First-principles data

We ran r2SCAN+U on CuCd$_2$NpO$_6$ (C2/m) and found that its Np 5f electron count per atom (filled states) is 3.6, its VBM-referenced center of mass of the occupied Np 5f partial DOS is -1.74 eV, its O 2p electron count per atom (filled states) is 4.8 and its VBM-referenced center of mass of the occupied O 2p partial DOS is -2.79 eV.
When Rh$_2$Al$_8$Si (C2/m) is calculated with r²SCAN, the Rh 4d electron count per atom (filled states) is 8.5, the occupied Rh 4d band center relative to the Fermi level is -3.50 eV, the Al 3p electron count per atom (filled states) is 2.1, the occupied Al 3p band center relative to the Fermi level is -4.42 eV, the Si 3p electron count per atom (filled states) is 2.8 and the occupied Si 3p band center relative to the Fermi level is -4.20 eV.